First-principles data

Compound, System, Method, Remark, Initial-state contribution to the In 1s binding energy shift from the average over In atoms in the defect-free film [eV], "In 1s binding energy shift in the initial-state approximation, relative to the same atom without the defect [eV]"
InGaZnO4 (amorphous), "In atom (bonded to 6 O; 3.71 Å from the defect) at an O vacancy holding one H (charge +1; as H on metal; the missing O was bonded to 1 In, 1 Ga and 2 Zn; nearest metals Ga at 2.0 Å, Zn at 2.2 Å, Zn at 2.4 Å, In at 3.0 Å and Ga at 3.1 Å)", r²SCAN, "not checked against measurements; a learned potential made the glass; without the cell's charged background, about 0.2 eV higher per unit of positive charge; with the core hole its sign may differ", -0.33, -0.03